Simulation summary

Hf-V-Rh compound Hf$_{2}$V$_{3}$Rh in R-3m by r2SCAN meta-GGA -> width of the photon-energy range with hyperbolic dispersion 0.00 eV, mean imaginary dielectric constant ε₂ due to interband transitions at wavelengths of 800 to 2500 nm 60
SrPdGe$_{2}$ (strontium palladium germanide) in R-3m by r2SCAN meta-GGA -> width of the photon-energy range with hyperbolic dispersion 0.00 eV, mean imaginary dielectric constant ε₂ due to interband transitions at wavelengths of 800 to 2500 nm 17
Mg-Pd-Au compound Mg$_{3}$Pd$_{2}$Au in P4/mmm by r2SCAN meta-GGA -> width of the photon-energy range with hyperbolic dispersion 0.00 eV, mean imaginary dielectric constant ε₂ due to interband transitions at wavelengths of 800 to 2500 nm 22
Y-Sn compound Y$_{5}$Sn$_{11}$ in Immm by r2SCAN meta-GGA -> width of the photon-energy range with hyperbolic dispersion 0.00 eV, mean imaginary dielectric constant ε₂ due to interband transitions at wavelengths of 800 to 2500 nm 50
Y$_{8}$SiSe$_{4}$S$_{3}$ in R-3m by r2SCAN meta-GGA -> width of the photon-energy range with hyperbolic dispersion 0.00 eV, mean imaginary dielectric constant ε₂ due to interband transitions at wavelengths of 800 to 2500 nm 15
HfAuGe$_{2}$ (hafnium gold germanide) in P4/nmm by r2SCAN meta-GGA -> width of the photon-energy range with hyperbolic dispersion 0.00 eV, mean imaginary dielectric constant ε₂ due to interband transitions at wavelengths of 800 to 2500 nm 46
La2Rh2In in P4/mbm by r2SCAN meta-GGA -> width of the photon-energy range with hyperbolic dispersion 0.00 eV, mean imaginary dielectric constant ε₂ due to interband transitions at wavelengths of 800 to 2500 nm 47
Ni$_{9}$GaSi$_{2}$ (nickel gallium silicide) in P4/mmm by r2SCAN meta-GGA -> width of the photon-energy range with hyperbolic dispersion 0.00 eV, mean imaginary dielectric constant ε₂ due to interband transitions at wavelengths of 800 to 2500 nm 63
RbHg$_{3}$F$_{9}$ (rubidium mercury fluoride) in P6/mmm by r2SCAN meta-GGA -> width of the photon-energy range with hyperbolic dispersion 0.56 eV, mean imaginary dielectric constant ε₂ due to interband transitions at wavelengths of 800 to 2500 nm 2.3
La4Cu3O4Se4 in I-42m by r2SCAN meta-GGA -> width of the photon-energy range with hyperbolic dispersion 0.17 eV, mean imaginary dielectric constant ε₂ due to interband transitions at wavelengths of 800 to 2500 nm 0.45
PdPt2Au8 in C2/m by r2SCAN meta-GGA -> width of the photon-energy range with hyperbolic dispersion 0.00 eV, mean imaginary dielectric constant ε₂ due to interband transitions at wavelengths of 800 to 2500 nm 32
Sc-Ni-Ga compound ScNi$_{3}$Ga$_{2}$ in P6/mmm by r2SCAN meta-GGA -> width of the photon-energy range with hyperbolic dispersion 0.00 eV, mean imaginary dielectric constant ε₂ due to interband transitions at wavelengths of 800 to 2500 nm 34